| crystal | case | functional | remark | result |
|---|---|---|---|---|
| a rearranged form of α-cristobalite SiO2(101) with NH2 | 1.63 nm² cell | HSE06//r2SCAN+rVV10 | the surface is metastable, as it has a lower form | highest occupied state of the slab's upper half relative to the vacuum level -6.72 eV; lowest empty level of the top half of the slab, measured from vacuum -0.58 eV |
| β-Si3N4(0001) with 6.0 NH2 and 6.0 NH per nm² | etch step (*N)2SiF2 + HF(g) → (*N)SiF3 + *NH (HF breaking the Si-N back bond; once the site has reacted with 1 HF; the site also has a dative bond to *NH2), 1.50 nm² cell | r2SCAN+rVV10 | - | Bader charge of the reacting N at the TS -2.25 e; Bader charge of the reacting Si at the TS 3.27 e; Bader charge of the reacting F at the TS -0.79 e; Bader charge of the reacting H at the TS 0.61 e |
| W_3 adsorbed on F-for-N substituted TiN(111) (the next N layer fully replaced by F) | minimum-energy piled-up or vertical arrangement | r2SCAN+rVV10 | an idealized termination | closest W···W contact within the cluster 2.26 Å; d<sub>min</sub> to surface F 2.31 Å; q<sub>B</sub>(cluster) 0.67 e; net Hirshfeld spin moment of the cluster 0.7 μB; adhesion energy relative to the free cluster frozen in its supported geometry (positive = bound) 0.98 eV |
| Th at the Σ5 (310)[001] symmetric tilt grain boundary in fcc Ir | substituting on the most compressed Ir site, one solute atom per 0.94 nm² | r2SCAN meta-GGA | this method missed its lab check | energy of the segregated solute minus that of the solute on a substitutional site in bulk Ir -0.84 eV |